Calculated properties

harmonic transition-state theory on r²SCAN+rVV10//rev-vdW-DF2 gives dissociation of adsorbed SiClI into SiI* and Cl* on Si-terminated Mo$_3$Si(110) (remark: the same calculation in rev-vdW-DF2 missed its lab check on barriers) a log10 of the rate constant of the forward reaction in s⁻¹ at 200 °C of 6.1, a log10 of the rate constant of the forward reaction in s⁻¹ at 300 °C of 7.2, a log10 of the rate constant of the forward reaction in s⁻¹ at 400 °C of 8.0 and a 300 °C reverse rate constant per site at unit coverages, log10(k/s⁻¹) of 8.2.
harmonic transition-state theory on RPBE//rev-vdW-DF2 gives the elementary step CH$_3$CCH* → CH$_3$CC* + H* on the Ni-terminated (100) surface of δ-Ni$_2$Si (axes b < a < c) a log10 of the rate constant of the forward reaction in s⁻¹ at 200 °C of 3.7, a log10 of the rate constant of the forward reaction in s⁻¹ at 300 °C of 5.4, a log10 of the rate constant of the forward reaction in s⁻¹ at 400 °C of 6.6, a 300 °C reverse rate constant per site at unit coverages, log10(k/s⁻¹) of 5.9 and a log10 of the reactive uptake coefficient per gas-surface collision at T = 300 °C of -2.5.
harmonic transition-state theory on optB88-vdW//rev-vdW-DF2 predicts that the reaction MoO(NH2)Cl* → MoO(NH)Cl* + H* on Mo/N-terminated β-Mo2N(001) (remark: the same calculation in rev-vdW-DF2 missed its lab check on barriers) has a log10 of the rate constant of the forward reaction in s⁻¹ at 200 °C of 0.2, a log10 of the rate constant of the forward reaction in s⁻¹ at 300 °C of 2.5, a log10 of the rate constant of the forward reaction in s⁻¹ at 400 °C of 4.1 and a 300 °C reverse rate constant per site at unit coverages, log10(k/s⁻¹) of 2.6.
harmonic transition-state theory on optB88-vdW//rev-vdW-DF2 predicts that the reaction CH$_3$N(C)CH$_2$CNCH$_3$* + O* → CH$_3$N(C)CH$_2$CNCH$_2$* + OH* on the Ni(111) surface (remark: the same calculation in rev-vdW-DF2 missed its lab check on barriers) has a log10 k$_{fwd}$ (s⁻¹ per site, unit coverages) at 200 °C of 1.3, a log10 k$_{fwd}$ (s⁻¹ per site, unit coverages) at 300 °C of 3.3, a log10 k$_{fwd}$ (s⁻¹ per site, unit coverages) at 400 °C of 4.7 and a 300 °C reverse rate constant per site at unit coverages, log10(k/s⁻¹) of 8.9.
harmonic transition-state theory on optB88-vdW//rev-vdW-DF2 predicts that the reaction CH3OH* → CH3* + OH* on Si-terminated hexagonal MoSi2(10-11) (remark: the same calculation in rev-vdW-DF2 missed its lab check on barriers; a structure isn't fully relaxed) has a log10 of the rate constant of the forward reaction in s⁻¹ at 200 °C of 6.2, a log10 of the rate constant of the forward reaction in s⁻¹ at 300 °C of 7.6, a log10 of the rate constant of the forward reaction in s⁻¹ at 400 °C of 8.6, a 300 °C reverse rate constant per site at unit coverages, log10(k/s⁻¹) of -8.2 and a log10 of the reactive uptake coefficient per gas-surface collision at T = 300 °C of -3.8.
harmonic transition-state theory on RPBE//rev-vdW-DF2 gives the dissociation step *CH$_3$CH$_2$C(O)CCCHCHC → *CH$_3$CH$_2$C(C)O + *CCHCHC on the (321) facet of Mo a log10 of the rate constant of the forward reaction in s⁻¹ at 200 °C of 2.2, a log10 of the rate constant of the forward reaction in s⁻¹ at 300 °C of 4.1, a log10 of the rate constant of the forward reaction in s⁻¹ at 400 °C of 5.5 and a 300 °C reverse rate constant per site at unit coverages, log10(k/s⁻¹) of -1.6.
harmonic transition-state theory on RPBE//rev-vdW-DF2 gives the reaction SiH$_3$CH$_2$CHCH$_2$(a) → SiH$_2$CH$_2$CHCH$_2$(a) + H(a) on RhSi(011) in the MnP structure with Si termination (axes b < a < c) (remark: it probably has a faster way to split; the saddle is mainly another motion than the bond's breaking) a log10 of the rate constant of the forward reaction in s⁻¹ at 200 °C of 8.8, a log10 of the rate constant of the forward reaction in s⁻¹ at 300 °C of 9.5, a log10 of the rate constant of the forward reaction in s⁻¹ at 400 °C of 9.9, a 300 °C reverse rate constant per site at unit coverages, log10(k/s⁻¹) of 3.9 and a log10 of the reactive uptake coefficient per gas-surface collision at T = 300 °C of -8.5.
harmonic transition-state theory on optB88-vdW//rev-vdW-DF2 predicts that dissociation of adsorbed CH$_2$N into HCN* and H* on Si-terminated CoSi$_2$(111) (remark: the same calculation in rev-vdW-DF2 missed its lab check on barriers) has a log10 of the rate constant of the forward reaction in s⁻¹ at 200 °C of 0.7, a log10 of the rate constant of the forward reaction in s⁻¹ at 300 °C of 2.8, a log10 of the rate constant of the forward reaction in s⁻¹ at 400 °C of 4.3 and a 300 °C reverse rate constant per site at unit coverages, log10(k/s⁻¹) of 4.6.
harmonic transition-state theory on r²SCAN+rVV10//rev-vdW-DF2 gives the reaction Ru(acac)* → Ru* + acac* on Ru/Si-terminated CsCl-type RuSi(110) (acac: acetylacetonate) (remark: the same calculation in rev-vdW-DF2 missed its lab check on barriers) a log10 of the rate constant of the forward reaction in s⁻¹ at 200 °C of 2.3, a log10 of the rate constant of the forward reaction in s⁻¹ at 300 °C of 4.1, a log10 of the rate constant of the forward reaction in s⁻¹ at 400 °C of 5.4 and a 300 °C reverse rate constant per site at unit coverages, log10(k/s⁻¹) of 10.6.
harmonic transition-state theory on optB88-vdW//rev-vdW-DF2 predicts that CH$_3$CH(CH$_3$)O(ads) → CH$_3$C(CH$_3$)O(ads) + H(ads) on the Ir(111) surface (remark: the same calculation in rev-vdW-DF2 missed its lab check on barriers) has a log10 of the rate constant of the forward reaction in s⁻¹ at 200 °C of 11.7, a log10 of the rate constant of the forward reaction in s⁻¹ at 300 °C of 11.9, a log10 of the rate constant of the forward reaction in s⁻¹ at 400 °C of 12.1 and a 300 °C reverse rate constant per site at unit coverages, log10(k/s⁻¹) of 9.7.
harmonic transition-state theory on rev-vdW-DF2 gives CHCHCCH$_2$O(ads) → CHCHCCHO(ads) + H(ads) on the Ru(10$\bar{1}$5) surface (remark: this method missed its lab check on barriers) a log10 of the rate constant of the forward reaction in s⁻¹ at 200 °C of 8.9, a log10 of the rate constant of the forward reaction in s⁻¹ at 300 °C of 9.8, a log10 of the rate constant of the forward reaction in s⁻¹ at 400 °C of 10.4 and a 300 °C reverse rate constant per site at unit coverages, log10(k/s⁻¹) of 4.7.
harmonic transition-state theory on r²SCAN+rVV10//rev-vdW-DF2 gives the reaction CH2CHCH* → CHCHCH* + H* on Si-terminated NiSi2(111) (remark: the same calculation in rev-vdW-DF2 missed its lab check on barriers) a log10 of the rate constant of the forward reaction in s⁻¹ at 200 °C of 1.5, a log10 of the rate constant of the forward reaction in s⁻¹ at 300 °C of 3.5, a log10 of the rate constant of the forward reaction in s⁻¹ at 400 °C of 4.9 and a 300 °C reverse rate constant per site at unit coverages, log10(k/s⁻¹) of 5.2.
harmonic transition-state theory on RPBE//rev-vdW-DF2 gives the surface reaction Ta(HF)NF$_2$* → TaNF$_2$* + HF* on the N termination of ε-phase TaN(10$\bar{1}$1) (remark: freeing the products takes more than this barrier; a reactant or product has no intact minimum; further bonds break past the saddle) a log10 of the rate constant of the forward reaction in s⁻¹ at 200 °C of 12.5, a log10 of the rate constant of the forward reaction in s⁻¹ at 300 °C of 12.6 and a log10 of the rate constant of the forward reaction in s⁻¹ at 400 °C of 12.6.
harmonic transition-state theory on optB88-vdW//rev-vdW-DF2 predicts that hydrogen atom transfer from adsorbed cyclo[CH$_2$CH$_2$CHCHCH] to the Ni/Si-terminated NiSi(111) surface to leave adsorbed cyclopentadiene (remark: the same calculation in rev-vdW-DF2 missed its lab check on barriers) has a log10 of the rate constant of the forward reaction in s⁻¹ at 200 °C of -0.8, a log10 of the rate constant of the forward reaction in s⁻¹ at 300 °C of 1.6, a log10 of the rate constant of the forward reaction in s⁻¹ at 400 °C of 3.2 and a 300 °C reverse rate constant per site at unit coverages, log10(k/s⁻¹) of 4.3.
harmonic transition-state theory on optB88-vdW//rev-vdW-DF2 gives the reaction SiH2I2* → SiH2I* + I* on Si-terminated NbSi2(10-12) (remark: the same calculation in rev-vdW-DF2 missed its lab check on barriers; an adsorbate has partly split; it probably has a faster way to split) a log10 of the rate constant of the forward reaction in s⁻¹ at 200 °C of 12.2, a log10 of the rate constant of the forward reaction in s⁻¹ at 300 °C of 12.3 and a log10 of the rate constant of the forward reaction in s⁻¹ at 400 °C of 12.3.
harmonic transition-state theory on optB88-vdW//rev-vdW-DF2 predicts that the reaction Rh(CH$_2$CHCH$_2$)(CO)$_2$* + O* → Rh(CH$_2$CHCH)(CO)$_2$* + OH* on the Rh(111) surface (remark: the same calculation in rev-vdW-DF2 missed its lab check on barriers) has a log10 k$_{fwd}$ (s⁻¹ per site, unit coverages) at 200 °C of -2.3, a log10 k$_{fwd}$ (s⁻¹ per site, unit coverages) at 300 °C of 0.3, a log10 k$_{fwd}$ (s⁻¹ per site, unit coverages) at 400 °C of 2.1 and a 300 °C reverse rate constant per site at unit coverages, log10(k/s⁻¹) of 2.1.
harmonic transition-state theory on r²SCAN+rVV10//rev-vdW-DF2 gives the reaction CHNH2* → CHNH* + H* on Hf/N-terminated HfN(100) (remark: the same calculation in rev-vdW-DF2 missed its lab check on barriers) a log10 of the rate constant of the forward reaction in s⁻¹ at 200 °C of 8.4, a log10 of the rate constant of the forward reaction in s⁻¹ at 300 °C of 9.2 and a log10 of the rate constant of the forward reaction in s⁻¹ at 400 °C of 9.8.
harmonic transition-state theory on r²SCAN+rVV10//rev-vdW-DF2 predicts that the loss of one ligand from Al(CH$_3$CH(CH$_2$)CH$_3$)3* to form Al(CH$_3$CH(CH$_2$)CH$_3$)2* and CH$_3$CH(CH$_2$)CH$_3$* on aluminum/scandium-terminated Al$_3$Sc(111) (remark: the same calculation in rev-vdW-DF2 missed its lab check on barriers) has a log10 of the rate constant of the forward reaction in s⁻¹ at 200 °C of 9.1, a log10 of the rate constant of the forward reaction in s⁻¹ at 300 °C of 9.5, a log10 of the rate constant of the forward reaction in s⁻¹ at 400 °C of 9.8, a 300 °C reverse rate constant per site at unit coverages, log10(k/s⁻¹) of 5.1 and a log10 of the reactive uptake coefficient per gas-surface collision at T = 300 °C of 0.0.
harmonic transition-state theory on rev-vdW-DF2 gives the reaction AlH2(N(CH3)2)* → AlH(N(CH3)2)* + H* on Al-terminated Al3Ti(110) (remark: this method missed its lab check on barriers) a log10 of the rate constant of the forward reaction in s⁻¹ at 200 °C of 9.6, a log10 of the rate constant of the forward reaction in s⁻¹ at 300 °C of 10.3, a log10 of the rate constant of the forward reaction in s⁻¹ at 400 °C of 10.8, a 300 °C reverse rate constant per site at unit coverages, log10(k/s⁻¹) of 10.3 and a log10 of the reactive uptake coefficient per gas-surface collision at T = 300 °C of 0.0.
harmonic transition-state theory on r²SCAN+rVV10//rev-vdW-DF2 predicts that the reaction SiCl2F* → SiClF* + Cl* on Si-terminated C54-TiSi2(111) (remark: the same calculation in rev-vdW-DF2 missed its lab check on barriers; the saddle has no imaginary mode on a rigid slab) has a log10 of the rate constant of the forward reaction in s⁻¹ at 200 °C of 10.4, a log10 of the rate constant of the forward reaction in s⁻¹ at 300 °C of 10.8, a log10 of the rate constant of the forward reaction in s⁻¹ at 400 °C of 11.1 and a 300 °C reverse rate constant per site at unit coverages, log10(k/s⁻¹) of 11.7.
harmonic transition-state theory on optB88-vdW//rev-vdW-DF2 predicts that CH$_3$CHCH$_2$(ads) → CH$_3$CHCH(ads) + H(ads) on TiN(100) with mixed N/Ti termination (remark: the same calculation in rev-vdW-DF2 missed its lab check on barriers) has a log10 of the rate constant of the forward reaction in s⁻¹ at 200 °C of -2.1, a log10 of the rate constant of the forward reaction in s⁻¹ at 300 °C of 0.5, a log10 of the rate constant of the forward reaction in s⁻¹ at 400 °C of 2.3, a 300 °C reverse rate constant per site at unit coverages, log10(k/s⁻¹) of 7.8 and a log10 of the reactive uptake coefficient per gas-surface collision at T = 300 °C of -10.9.
harmonic transition-state theory on r²SCAN+rVV10//rev-vdW-DF2 gives the reaction CH3NH2* → CH3NH* + H* on Si-terminated ZrSi2(021) (axes c < a < b) (remark: the same calculation in rev-vdW-DF2 missed its lab check on barriers) a log10 of the rate constant of the forward reaction in s⁻¹ at 200 °C of 6.9, a log10 of the rate constant of the forward reaction in s⁻¹ at 300 °C of 7.9, a log10 of the rate constant of the forward reaction in s⁻¹ at 400 °C of 8.6, a 300 °C reverse rate constant per site at unit coverages, log10(k/s⁻¹) of -3.7 and a log10 of the reactive uptake coefficient per gas-surface collision at T = 300 °C of -0.2.
harmonic transition-state theory on rev-vdW-DF2 predicts that the reaction TaF5* + AlCl2* → TaF4* + AlCl2F* on the Al-terminated Al3Ta(110) surface (remark: this method missed its lab check on barriers) has a log10 k$_{fwd}$ (s⁻¹ per site, unit coverages) at 200 °C of 11.9, a log10 k$_{fwd}$ (s⁻¹ per site, unit coverages) at 300 °C of 12.0, a log10 k$_{fwd}$ (s⁻¹ per site, unit coverages) at 400 °C of 12.1 and a 300 °C reverse rate constant per site at unit coverages, log10(k/s⁻¹) of 4.3.
harmonic transition-state theory on r²SCAN+rVV10//rev-vdW-DF2 gives the reaction H2* → 2 H* on Al/Ni-terminated NiAl(110) precovered with 12.8 Al per nm² (supercell area of 0.94 nm²) (remark: the same calculation in rev-vdW-DF2 missed its lab check on clean surfaces' barriers) a log10 of the rate constant of the forward reaction in s⁻¹ at 200 °C of 0.1, a log10 of the rate constant of the forward reaction in s⁻¹ at 300 °C of 1.8, a log10 of the rate constant of the forward reaction in s⁻¹ at 400 °C of 2.9, a 300 °C reverse rate constant per site at unit coverages, log10(k/s⁻¹) of 3.0 and a log10 of the reactive uptake coefficient per gas-surface collision at T = 300 °C of -9.8.